formula, symmetry, functional, remark, theoretical band gap [eV], observed
CuHg2As2O8, No. 2, DFT (r2SCAN), doubtful: two programs disagree under PBEsol, 1.5, -
BaTa2O6, C2/m, DD-r2SCANH, -, 6.8, BaTa2O6 (orthorhombic): band gap = 4.1 eV